Simulation summary

θ-alumina (C2/m, monoclinic) / HSE / magnetization M 0.0 μ_B/atom
YI2 (I4/mmm) / rev-vdW-DF2 / E$_{form}$ -1.2 eV/atom
Ti$_3$Ta$_2$V$_4$WO$_{20}$ (Cmmm, orthorhombic) / r2SCAN+U / mass density 6.24 g/cm^3 / decomposition energy (negative if stable) 2 meV/atom
Ba2SrMoO6 (P21/c) / r2SCAN+U / E$_{form}$ -2.8 eV/atom
Ga$_2$Al$_3$P$_3$Se$_3$ (Pmc2$_1$, orthorhombic) / r2SCANh (remark: without LO-TO splitting) / ω$_{max}$(Γ) 447 cm⁻¹
Zr$_7$N (R$\bar{3}$, rhombohedral) / r²SCAN / rigidity modulus 33 GPa / Young's modulus of elasticity 91 GPa
TaNb$_3$O$_6$ (R$\bar{3}$, rhombohedral) / HSE / calculated energy gap 1.0 eV
Rb$_2$TlP$_7$(011) surface (P1, triclinic) / r2SCAN+rVV10 / surface energy γ 0.3 J m⁻²
TaBO4 (I41/amd), temperature: 300, grain: 20 / HSE / BTE-predicted c-direction phonon thermal conductivity κ$_{ph}$ at 300 K in HSE06 55.89 W/m-K
BiSeCl (Pnma) / r2SCAN+rVV10 / rigidity modulus 11 GPa / Young's modulus of elasticity 29 GPa
Ta3C2H (R3m) / r²SCAN / E$_{form}$ -0.6 eV/atom
gallium(III) telluride (Ga$_2$Te$_3$) (Imm2, orthorhombic) / r2SCAN+rVV10 / mass density 5.54 g/cm^3 / decomposition energy (negative if stable) 11 meV/atom / crystal binding energy relative to isolated atoms 3.09 eV/atom; vs expt.: Ga2Te3 (F-43m): cohesive energy 3.04 eV per atom (heats of formation); Ga2Te3 (cubic, F-43m): density 5.57 g/cm³ (298 K)